Calculated properties

Crystal & System & Method & Remark & Result \\
\hline
Si→Ga substitution at the NiSi(212)/Si(001) junction interface & 0.56×10¹⁴ atoms/cm² & r2SCAN meta-GGA & an idealized interface; this method failed its lab check & Schottky barrier height change for electrons relative to the clean interface 0.01 eV \\
Pt$_2$Sn$_3$/cadmium sulfide (0001) & - & r2SCAN with HSE06 band edges & this method failed its lab check & n-SBH -0.14 eV; p-SBH 2.30 eV \\
NbZr on amorphous Al2O3 & - & r2SCAN meta-GGA & a learned potential made the glass; this method failed a lab check: effective work function on HfO₂ & effective gate work function φ$_m$,eff 3.786 eV \\
crystalline W$_3$TiN$_4$ electrode on amorphous hafnium silicate, with 2 interfacial O atoms per nm² & - & r2SCAN meta-GGA & a learned potential made the glass & vacuum WF of the gate electrode with the dielectric removed 4.549 eV; unrelaxed work of adhesion 2.074 J/m² \\
P6$_3$/mcm pentatitanium trisilicide (0001) on a Fm-3m palladium (111) substrate & - & r2SCAN+rVV10 & - & work of separation W$_{sep}$ 4.97 J/m²; closest atomic contact across the interface 2.39 angstrom; contact potential difference V$_{CPD}$ -2.17 eV \\
Pm-3m lanthanum aluminate (110) on a P4/mmm titanium aluminide (110) substrate & - & r2SCAN+rVV10 & this method missed its lab check & film ε$_∞$,zz (z along the surface normal) 4.47 \\
Ia-3 Lu2O3(110) on Fm-3m ZrO2(110) & - & r2SCAN+rVV10 with HSE06 band edges & - & VBM of Lu$_2$O$_3$ relative to ZrO$_2$ -0.27 eV; CBM of Lu$_2$O$_3$ relative to ZrO$_2$ 0.45 eV \\
P6$_3$/mmc dihafnium sulfide (0001) on a R-3m boron (10-11) substrate & - & r2SCAN+rVV10 & - & closest atomic contact across the interface 2.21 angstrom \\
P6$_3$/mmc hafnium (0001)/P6$_3$cm yttrium indium oxide (11-20) interface & - & r2SCAN+rVV10 with HSE06 band edges & this method failed a lab check: a barrier's change between two metals on one substrate & n-SBH -0.06 eV; p-SBH 3.63 eV \\
I4/mmm tungsten disilicide (101)/P4$_2$/mnm manganese dioxide (110) interface & - & r2SCAN+rVV10 with HSE06 band edges & this method failed a lab check: a barrier's change between two metals on one substrate & n-SBH 0.27 eV; p-SBH 1.50 eV \\
P-4m2 Ga$_2$AsP (001) [zincblende (100)] on top of F-43m aluminum phosphide (100), coincidence cell 2 & - & r2SCAN+rVV10 & not checked against measurements & VBM of Ga$_2$AsP relative to AlP 0.91 eV; CBM of Ga$_2$AsP relative to AlP 0.42 eV \\
I4/mmm indium (101)/P6$_3$mc cadmium bromide (0001) [4H polytype] interface & - & r2SCAN+rVV10 with HSE06 band edges & this method failed a lab check: a barrier's change between two metals on one substrate & n-SBH 0.15 eV; p-SBH 3.74 eV \\
Fm-3m niobium carbide (100) on a Pnma germanium monosulfide (100) substrate & - & r2SCAN+rVV10 & - & closest atomic contact across the interface 2.79 angstrom; interface dipole potential -0.19 eV \\
PtTeS on WSi2N4 & - & r2SCAN+rVV10 with HSE06 band edges & unreliable, as it has next to no gap; this method failed a lab check: barrier for holes & VBM of WSi$_2$N$_4$ relative to PtTeS 0.698 eV \\
RhIn/aluminum phosphide (001) & - & r2SCAN with HSE06 band edges & this method failed its lab check & n-SBH 0.87 eV; p-SBH 1.39 eV \\
largely disordered ScZn electrode on amorphous zirconia, with 2 interfacial O atoms per nm² & - & r2SCAN meta-GGA & a learned potential made the glass & vacuum WF of the gate electrode with the dielectric removed 3.244 eV; unrelaxed work of adhesion 4.702 J/m² \\
F-43m gallium phosphide (100) on top of P-4m2 Ga$_2$AsP (001) [zincblende (100)], coincidence cell 4 & - & r2SCAN+rVV10 & not checked against measurements & VBM of GaP relative to Ga$_2$AsP -0.29 eV; CBM of GaP relative to Ga$_2$AsP 0.10 eV \\
F-43m indium antimonide (100) on top of P-4m2 HgCdTe$_2$ (001) [zincblende (100)] & - & r2SCAN+rVV10 & not checked against measurements & VBM of InSb relative to HgCdTe$_2$ 0.17 eV; CBM of InSb relative to HgCdTe$_2$ 0.00 eV \\
Hf3Nb on amorphous ZrO2 & - & r2SCAN meta-GGA & a learned potential made the glass & vacuum WF of the gate electrode with the dielectric removed 3.565 eV; unrelaxed work of adhesion 4.293 J/m² \\
bilayer with In2Se3-up on top of bismuth telluroiodide & - & r2SCAN+rVV10 & - & adhesion energy 11.08 meV/Å²; interlayer separation 3.586 angstrom; interface dipole energy 0.069 eV \\
Cd$_{0.9375}$Mg$_{0.0625}$S$_{0.125}$Te$_{0.875}$/Hg$_{0.5}$Cd$_{0.5}$Te heterojunction, pseudomorphic on CdTe(001) & - & HSE06 with spin–orbit coupling & - & CBM of Hg$_{0.5}$Cd$_{0.5}$Te relative to Cd$_{0.9375}$Mg$_{0.0625}$S$_{0.125}$Te$_{0.875}$ -0.459 eV; VBM of Cd$_{0.9375}$Mg$_{0.0625}$S$_{0.125}$Te$_{0.875}$ relative to Hg$_{0.5}$Cd$_{0.5}$Te -0.297 eV; computed band gap of Cd$_{0.9375}$Mg$_{0.0625}$S$_{0.125}$Te$_{0.875}$ 1.181 eV; computed band gap of Hg$_{0.5}$Cd$_{0.5}$Te 0.425 eV \\
P4/mmm NbRu(101) on F-43m NbRuSb(110) & - & r2SCAN+rVV10 & - & closest atomic contact across the interface 2.65 angstrom; interface dipole potential 0.86 eV \\
Im-3m Ta(100) on Pm-3m Mg3NF3(100) & - & r2SCAN+rVV10 with HSE06 band edges & this method failed a lab check: a barrier's change between two metals on one substrate & n-SBH 1.51 eV; p-SBH 3.97 eV \\
amorphous Ta$_{0.9}$Be$_{0.1}$O$_{1.43}$N$_{0.61}$/4H-SiC & - & dielectric-dependent PBE0 & a learned potential made the glass & computed insulator band gap 3.877 eV \\
SiO$_2$(amorphous)/HfO$_2$(largely crystalline) with a layer of GaO_x containing 3.6×10¹⁴ cations/cm² & - & r2SCAN with HSE06's opening & a learned potential made the glass; this method failed its lab check & computed slab band gap 4.979 eV \\
Pm-3m nickel monoaluminide (110) on a Fm-3m magnesium oxide (100) substrate & - & r2SCAN+rVV10 & - & closest atomic contact across the interface 1.95 angstrom; interface dipole potential 1.93 eV \\
Fm-3m nickel disilicide (110) on a P6$_3$/mmc molybdenum ditelluride (0001) substrate & - & r2SCAN+rVV10 & this method failed a lab check: work of separation & work of separation W$_{sep}$ 0.42 J/m² \\
Tc$_3$Ba electrode on amorphous alumina & - & r2SCAN meta-GGA & a learned potential made the glass & vacuum WF of the gate electrode with the dielectric removed 2.236 eV; unrelaxed work of adhesion 1.284 J/m² \\
P4/nmm lanthanum oxybromide (001) on a P-6m2 tungsten carbide (10-10) substrate & - & r2SCAN+rVV10 & this method missed its lab check & film ε$_∞$,zz (z along the surface normal) 4.27 \\
I4/mmm In(101) on P63/mmc TlInS2(0001) & - & r2SCAN+rVV10 with HSE06 band edges & this method failed a lab check: a barrier's change between two metals on one substrate & n-SBH 0.16 eV; p-SBH 0.63 eV \\
In$_{0.1875}$Al$_{0.1875}$Ga$_{0.625}$Sb/gallium antimonide heterojunction, pseudomorphic on GaSb(001) & - & HSE06 with spin–orbit coupling & - & CBM of GaSb relative to In$_{0.1875}$Al$_{0.1875}$Ga$_{0.625}$Sb -0.102 eV; VBM of In$_{0.1875}$Al$_{0.1875}$Ga$_{0.625}$Sb relative to GaSb -0.015 eV; computed band gap of In$_{0.1875}$Al$_{0.1875}$Ga$_{0.625}$Sb 0.706 eV; computed band gap of GaSb 0.589 eV \\
amorphous SiO$_2$/largely crystalline HfO$_2$ with a layer of In-Ge oxide containing 75% In and 25% Ge & - & r2SCAN meta-GGA & a learned potential made the glass & V$_t$ shift -0.143 V; extra thickness 2.465 angstrom; energy difference ΔE per cation relative to the parent oxide crystal 0.346 eV \\